DFT results

| compound | symmetry | case | method | thermoelectric power (TEP) at room temperature with doping of 1e+18 per cubic centimetre [μV/K] | thermoelectric power (TEP) at room temperature with doping of 1e+19 per cubic centimetre [μV/K] | thermoelectric power (TEP) at room temperature with doping of 1e+20 per cubic centimetre [μV/K] | thermoelectric power (TEP) at room temperature with doping of 1e+21 per cubic centimetre [μV/K] |
|---|---|---|---|---|---|---|---|
| cubic CdPd₃O₄ (cadmium palladium oxide) | Pm3̄n, #223 | valence-band holes | HSE06+SOC | 526 | 348 | 191 | 111 |